Calculations on the La<sub>2</sub>Pd<sub>3</sub>Ge<sub>5</sub>(121) surface in Ibam with r²SCAN yield a surface energy γ of 1.09 J/m2.
Calculations on the (10-14) surface of BaLaTe2 in R-3m with r2SCAN+rVV10 yield a surface energy γ of 0.50 J/m2.
Calculations on the Zn<sub>15</sub>GeS<sub>16</sub>(110) surface in I-43m with r²SCAN yield a surface energy γ of 0.39 J/m2.
With r²SCAN, we obtain for the Zn<sub>3</sub>(BO<sub>3</sub>)<sub>2</sub>(121) surface in Pnnm a surface energy γ of 0.81 J/m2.
Calculations on the BaPtGa(10-11) surface in P-6m2 with r²SCAN yield a surface energy γ of 0.60 J/m2.
With r²SCAN, we obtain for the Pb<sub>2</sub>Gd<sub>2</sub>O<sub>7</sub>(331) surface in Fd-3m (remark: may be polar) a surface energy γ of 1.16 J/m2.
With r2SCAN+rVV10, we obtain for the scheelite-type AgReO<sub>4</sub>(110) surface a surface energy γ of 0.50 J/m2.
Calculations on the La<sub>3</sub>NTe<sub>3</sub>(210) surface in Pnma with r2SCAN+rVV10 yield a surface energy γ of 0.63 J/m2.
With r²SCAN, we obtain for the Zr<sub>2</sub>IrAl<sub>3</sub>(11-23) surface in R-3m a surface energy γ of 1.96 J/m2.
With r2SCAN+rVV10, we obtain for the (110) face of irarsite (IrAsS) in P2<sub>1</sub>3 a surface energy γ of 2.24 J/m2.
Calculations on the LiCa<sub>2</sub>ICl<sub>4</sub>(001) surface in P-1 with r2SCAN+rVV10 yield a surface energy γ of 0.09 J/m2.
Calculations on the InAlO<sub>3</sub>(2-1-13) surface in R-3 with r²SCAN yield a surface energy γ of 1.51 J/m2.